Computed values

Al(CH3CH(CH2)CH3)(acac) adsorbed on Al/Cu-terminated θ-CuAl2(101), acac: acetylacetonate by rev-vdW-DF2 => longest aluminum-oxygen bond length in the adsorbate 1.86 Å, longest carbon-oxygen bond length in the adsorbate 1.48 Å